r2SCAN meta-GGA gives the Cl–C complex (ClS–CS) in 2H-molybdenum disulfide [P63/mmc, no. 194] (2H polytype, at the measured lattice, charge -1, C3v symmetry, atom: the defect's C, with 3 Mo as neighbours) a single-atom (Einstein) wavenumber (stiffest axis, with all other atoms held) of 631 cm-1, a single-atom (Einstein) wavenumber (middle axis, with all other atoms held) of 622 cm-1 and a single-atom (Einstein) wavenumber (softest axis, with all other atoms held) of 576 cm-1.
PBEsol at r2SCAN's lattice gives the vacancy–F complex (VSi–FO) in tetragonal HfSiO4 (hafnium silicate) [I41/amd, no. 141] (charge -3, Cs symmetry, atom: the defect's F, with 2 Hf and 1 O as neighbours) a single-atom (Einstein) wavenumber (stiffest axis, with all other atoms held) of 483 cm-1.
r2SCAN meta-GGA gives the O–O complex (OC–OC) in 4H-silicon carbide (4H polytype, charge +2, C1 symmetry, atom: the defect's O with the longer distance to its nearest Si, with 3 Si as neighbours) a single-atom (Einstein) wavenumber (stiffest axis, with all other atoms held) of 496 cm-1, a single-atom (Einstein) wavenumber (middle axis, with all other atoms held) of 488 cm-1 and a single-atom (Einstein) wavenumber (softest axis, with all other atoms held) of 399 cm-1.
r2SCAN meta-GGA gives the N–N complex (NO–NO) in m-hafnium oxide (charge +1, at a 3-fold site of O, C1 symmetry, atom: one of the defect's two N, with 1 N, 3 Hf and 3 O as neighbours) a single-atom (Einstein) wavenumber (stiffest axis, with all other atoms held) of 820 cm-1, a single-atom (Einstein) wavenumber (middle axis, with all other atoms held) of 581 cm-1 and a single-atom (Einstein) wavenumber (softest axis, with all other atoms held) of 462 cm-1.
r2SCAN meta-GGA predicts that interstitial O next to interstitial O in β-Ga2O3 [C2/m] (charge +2, at a 3-fold site of O, C1 symmetry, atom: one of the defect's two O, with 2 O and 1 Ga as neighbours) has a single-atom (Einstein) wavenumber (stiffest axis, with all other atoms held) of 752 cm-1, a single-atom (Einstein) wavenumber (middle axis, with all other atoms held) of 572 cm-1 and a single-atom (Einstein) wavenumber (softest axis, with all other atoms held) of 345 cm-1.
PBEsol at r2SCAN's lattice gives a substitutional F impurity at the O site (FO) in α-quartz silica [P3221, no. 154] (charge -1, C1 symmetry, atom: the defect's F, with 1 Si as neighbours) a single-atom (Einstein) wavenumber (stiffest axis, with all other atoms held) of 518 cm-1.
RPBE at r2SCAN's lattice gives Cl on O's site next to Y on Zr's site in monoclinic ZrO2 [P21/c] (charge +4, at a 3-fold site of O, C1 symmetry, atom: the defect's Cl, with 4 O, 3 Zr and 1 Y as neighbours) (remark: the structure may be metastable in r2SCAN; may depend on the cell's size and k-points) a single-atom (Einstein) wavenumber (stiffest axis, with all other atoms held) of 447 cm-1.
r2SCAN meta-GGA predicts that the N–N complex (NO–NO) in orthorhombic Si2N2O (disilicon dinitride oxide) [Cmc21, no. 36] (charge +2, C1 but nearly Cs symmetry, atom: the other of the defect's two N, with 1 N and 2 Si as neighbours) has a single-atom (Einstein) wavenumber (stiffest axis, with all other atoms held) of 1024 cm-1, a single-atom (Einstein) wavenumber (middle axis, with all other atoms held) of 737 cm-1 and a single-atom (Einstein) wavenumber (softest axis, with all other atoms held) of 459 cm-1.
RPBE at r2SCAN's lattice predicts that the F–Sn complex (F_i–Sn_Si) in silicon-I (charge -1, C3v symmetry, atom: the defect's F, with 1 Si as neighbours) has a single-atom (Einstein) wavenumber (stiffest axis, with all other atoms held, 64-site cell, one k-point) of 296 cm-1.
r2SCAN meta-GGA predicts that N on Si's site in zinc-blende SiGe [F-43m] (an ordered alloy, charge 0, Td symmetry, atom: the defect's N, with 4 Ge as neighbours) (remark: the cell may be too small; may depend on the cell's size and k-points) has a single-atom (Einstein) wavenumber (stiffest axis, with all other atoms held) of 356 cm-1, a single-atom (Einstein) wavenumber (middle axis, with all other atoms held) of 356 cm-1 and a single-atom (Einstein) wavenumber (softest axis, with all other atoms held) of 356 cm-1.
PBEsol at r2SCAN's lattice predicts that the Si self-interstitial (Si_i) in β-silicon nitride (charge +2, C1 symmetry, atom: the defect's Si, with 4 N as neighbours) has a single-atom (Einstein) wavenumber (stiffest axis, with all other atoms held) of 271 cm-1.
r2SCAN meta-GGA predicts that substitutional N (NGe) in diamond-cubic germanium [Fd-3m, no. 227] (at the measured lattice, charge +1, Td symmetry, atom: the defect's N, with 4 Ge as neighbours) has a single-atom (Einstein) wavenumber (stiffest axis, with all other atoms held) of 372 cm-1, a single-atom (Einstein) wavenumber (middle axis, with all other atoms held) of 371 cm-1 and a single-atom (Einstein) wavenumber (softest axis, with all other atoms held) of 370 cm-1.
r2SCAN meta-GGA predicts that Be on B's site next to C on N's site in BN [F-43m] (charge 0, C3v symmetry, atom: the defect's Be, with 3 N and 1 C as neighbours) has a single-atom (Einstein) wavenumber (stiffest axis, with all other atoms held) of 926 cm-1, a single-atom (Einstein) wavenumber (middle axis, with all other atoms held) of 905 cm-1 and a single-atom (Einstein) wavenumber (softest axis, with all other atoms held) of 524 cm-1.
r2SCAN meta-GGA gives the H–vacancy complex (H_i–V_Al) in wurtzite aluminum nitride [P63mc, no. 186] (charge -2, Cs symmetry, atom: the defect's H, with 1 N as neighbours) a single-atom (Einstein) wavenumber (stiffest axis, with all other atoms held) of 3122 cm-1, a single-atom (Einstein) wavenumber (middle axis, with all other atoms held) of 969 cm-1 and a single-atom (Einstein) wavenumber (softest axis, with all other atoms held) of 938 cm-1.
RPBE at r2SCAN's lattice gives the Sr–Si complex (SrLa–SiAl) in rhombohedral lanthanum aluminate [R-3c, no. 167] (charge 0, C1 symmetry, atom: the defect's Si, with 6 O as neighbours) a single-atom (Einstein) wavenumber (stiffest axis, with all other atoms held) of 481 cm-1.
r2SCAN meta-GGA predicts that a substitutional N impurity at the O site (NO) in bixbyite indium oxide (charge -1, C1 symmetry, atom: the defect's N, with 4 In as neighbours) has a single-atom (Einstein) wavenumber (stiffest axis, with all other atoms held) of 668 cm-1, a single-atom (Einstein) wavenumber (middle axis, with all other atoms held) of 527 cm-1 and a single-atom (Einstein) wavenumber (softest axis, with all other atoms held) of 507 cm-1.